formula & symmetry & method & formation energy [eV atom⁻¹] \\
\hline
InPr3O & Pm-3m, no. 221 & DFT (PBE) & -1.37 \\
AgTlF4 & I4/mcm, no. 140 & DFT (r2SCAN) & -1.73 \\
Fe4MnF15 & C2/c, no. 15 & r2SCAN+U & -2.66 \\
NOCl & Pnma, no. 62 & r2SCAN+D4 & -0.05 \\
K2GeO2S & C2/m, no. 12 & DFT (r2SCAN) & -1.64 \\
TiCa2O4 & Fd-3m, no. 227 & hybrid DFT (HSE06) & -3.13 \\
CrCa3N4 & Pmn2_1, no. 31 & DFT (PBE) & -0.92 \\
CuMgSr & Pnma, no. 62 & DFT (r2SCAN) & -0.04 \\